{"compound": "titanium-doped HfO₂ in the polar Pca2_1 phase, Ti on 6.25% of cation sites", "system": "+1% biaxially strained (111) film, disorder represented by a single Hf₃₀Ti₂O₆₄ SQS, concerted polarization flip along the tetragonal pathway", "method": "DFT-LDA", "remark": "not checked against measurements; the tetragonal structure is distorted", "switching barrier Eb [meV per formula unit]": 74.5, "energy of the switched state relative to the initial state, with the dopant sites unchanged [meV per formula unit]": 3.4, "ferroelectric polarization Ps along c, half of the total reversal 2P_s [μC/cm2]": 55.1}
{"compound": "cadmium-doped o-HfO₂ (Pbcn), dopant content 9.38% of cation sites, compensating oxygen-vacancy content 4.69% of oxygen sites", "system": "0 GPa, Hf₂₉Cd₃O₆₁ quasirandom supercell, single configuration", "method": "r2SCAN+rVV10", "remark": "not checked against measurements", "relative energy (polar Pca2_1 phase = 0) [meV per formula unit]": 161.1}
{"compound": "gas-phase dissociative electron attachment e⁻ + Zn(CH2tBu)Cl → Zn(CH2tBu)⁻ + Cl", "method": "r2SCAN-D4//ωB97X-D3(BJ)", "remark": "not checked against measurements", "thermochemical threshold at 0 K [eV]": 3.89}
{"compound": "AlHMe2 adsorbed on Si(100)-(2×1), with one OH and one H on each dimer, and every OH on the same side of the row", "system": "coverage 0.85 per nm², intact", "method": "rev-vdW-DF2//r2SCAN+rVV10", "remark": "not checked against measurements; counts from the monomer, though the vapour can be largely dimers", "adsorption energy (negative if bound) [eV]": -1.32}
{"compound": "gas-phase dissociative electron attachment e⁻ + BCl(NMe2)2 → B(NMe2)2 + Cl⁻", "method": "r2SCAN-D4//ωB97X-D3(BJ)", "remark": "not checked against measurements", "thermochemical threshold at 0 K [eV]": 1.50}
{"compound": "B-substituted AlN in the rocksalt structure (B cation-site fraction 16.7%)", "system": "0 GPa, Al₄₀B₈N₄₈ quasirandom supercell, single configuration", "method": "r2SCAN meta-GGA", "remark": "the same calculation in r2SCAN+rVV10 missed its lab check", "ΔE relative to wurtzite [meV per formula unit]": 418.9}
{"compound": "clean TiN (100) facet", "system": "reaction HfCp2Cl2 → Hf(C5H5)2Cl* + Cl* (HfCp2Cl2 = dichlorobis(cyclopentadienyl)hafnium), 1.16 nm² surface unit cell, gas-phase pressure of 10 Pa", "method": "transition-state theory on rev-vdW-DF2//r2SCAN+rVV10", "remark": "this method missed its lab check on sticking probabilities; the product can fall back, so it assumes a further step that takes 1 s", "common logarithm of the net per-site reaction rate in s⁻¹ at 150 °C, competition from other reactions ignored": -6.0, "common logarithm of the net per-site reaction rate in s⁻¹ at 250 °C, competition from other reactions ignored": -7.5, "common logarithm of the net per-site reaction rate in s⁻¹ at 350 °C, competition from other reactions ignored": -8.5, "common logarithm of the net per-site reaction rate in s⁻¹ at 450 °C, competition from other reactions ignored": -9.1}
{"compound": "alpha-quartz germanium oxide", "space_group": "P3₁21", "system": "v(Ge), ground-state structure at each charge state q", "method": "r2SCAN meta-GGA", "remark": "depends on the cell's size; not checked against measurements", "d(ET − EV)/dp, 0/-2 level [meV/GPa]": -89, "rate of change with pressure of EC − ET for the (0/-2) level [meV/GPa]": 130}
{"compound": "a-Si₃N₄ surface at coverages of 4.3 nm⁻² for F and 4.3 nm⁻² for NH", "system": "reaction Mo(CO)6 → Mo(CO)5* + CO, surface cell area 1.16 nm²", "method": "HSE06-D3(BJ)//r2SCAN+rVV10", "remark": "not checked against measurements; its edge-sharing tetrahedra may be unusually reactive; one patch of a glass that a learned potential made; the slab has a lower form", "energy of the adsorbed products relative to the separated reactants [eV]": -0.13, "overall energy change of reaction from isolated reactants to isolated products [eV]": 0.15, "by-product desorption energy [eV]": 0.28}
{"compound": "HF-assisted hydrolysis of the Si–N bond in the silicon nitride cluster model Si(NH₂)₃-NHSiH₃ in aqueous solution", "system": "3 additional explicit H₂O, etchant at 1 mol L⁻¹, associative reaction path", "method": "LC-ωPBE-D3(BJ)/SMD//B3LYP-D4", "remark": "this method missed its lab check; ωB97M-V's Si-N barriers are far below those from measured etch rates", "ΔG‡ at 25 °C (maximum rise in G from the reactants or any prior minimum) [kJ mol⁻¹]": 31.7, "log₁₀(k_TST/s⁻¹) per bond (25 °C, [etchant] = 1 M)": 7.2}
{"compound": "oxidation by aqueous H₂O₂ of the Si–Si bond in silicon modeled as a SiH₂(OH)–Si(SiH₃)₃ cluster", "system": "stepwise oxidation mechanism, 3 additional explicit waters, etchant concentration 1 mol/L", "method": "PBE0-D3(BJ)/SMD//B3LYP-D4", "remark": "this method missed its lab check; the change with temperature is unreliable", "log₁₀(k_TST/s⁻¹) per bond (80 °C, [etchant] = 1 M)": 0.9}
{"compound": "B2 YIn", "space_group": "Pm-3m", "system": "r2SCAN structure", "method": "HSE06 + Boltzmann transport with a constant relaxation time", "remark": "the same calculation in r2SCAN missed its lab check on Hall coefficients for a constant mean free path", "ordinary low-field Hall coefficient RH at 295 K (negative for electrons) [×10⁻¹⁰ m³/C]": -9.66}
{"compound": "gaseous C2F5CH=CH2⁺", "system": "doublet, cation of: 3,3,4,4,4-pentafluoro-1-butene", "method": "ωB97X-D3(BJ)", "Hirshfeld charge of the CH₂ group [e]": 0.48, "Hirshfeld charge of the CH group [e]": 0.28, "lowest charge from Hirshfeld population analysis on any C site without bonds to H [e]": 0.14, "most positive charge from Hirshfeld population analysis among carbon atoms carrying no hydrogen [e]": 0.23, "lowest Hirshfeld (stockholder) charge at any one fluorine centre [e]": -0.03, "most positive Hirshfeld charge on a single F atom [e]": -0.01}
{"compound": "an O vacancy holding one H in amorphous In-Ga-Zn oxide (In:Ga:Zn = 1:3:6)", "system": "mean over sites, Fermi level at the conduction band minimum, against ½O2 and ½H2", "method": "DD-PBE0", "remark": "a learned potential made the glass; not checked against measurements; some of its traps are shallow in r2SCAN, and may ionise in a larger cell", "ΔEf (charge -1) [eV]": 3.98}
{"compound": "low quartz (silicon dioxide)", "system": "Os(Si), charge +1, spin 1/2, about C2 symmetry, nucleus: O with 1 Si at 1.67 Å and 1 Os at 1.83 Å, 1.83 Å from the atom with the most spin, mean of 2 alike", "method": "HSE06 hybrid DFT", "¹⁷O A-tensor eigenvalue of smallest magnitude [MHz]": 6.23, "principal component of A(¹⁷O) with the second-largest magnitude [MHz]": 13.4, "¹⁷O principal hyperfine coupling constant (largest in magnitude) [MHz]": -43.6, "core contribution to the ¹⁷O Fermi contact term [MHz]": 11.1}
{"compound": "coherently strained Cu on Fe(110)", "system": "2 ML", "method": "r2SCAN+rVV10", "electron work function [eV]": 4.67, "minimum first-layer–substrate Fe distance [Å]": 2.49, "first-layer Bader charge per atom [e]": -0.08, "size of the outermost atomic layer's Hirshfeld spin moment, per atom [μ_B]": 0.00, "surface-layer d-band centre with respect to the Fermi level [eV]": -2.55}